r2SCAN meta-GGA run on Au₆LaSi₂ in P4/mmm finished: bulk modulus = 121 GPa